Calculated properties

[transition-state theory on HSE06-D3(BJ)//r2SCAN+rVV10 with a ωB97M-V cluster correction] α-cristobalite SiO2(101) with 4.9 single silanols per nm², reaction O-Ge(OMe)3* + H2O → O-Ge(OH)(OMe)2* + MeOH (co-reactant's ligand exchange; following O-H* + Ge(OMe)4 → O-Ge(OMe)3* + MeOH; the grafted Ge is bonded to one O of the surface), 1.63 nm² cell (remark: r2SCAN+rVV10 missed its lab check on barriers; a higher saddle may lie on the way; this method's largest rise lies between other states): log10 of the rate constant of crossing the barrier in s⁻¹ (from the adsorbed state, 300 °C) = 5.6, log10 of the rate constant of crossing the barrier in s⁻¹ (from the adsorbed state, 400 °C) = 6.6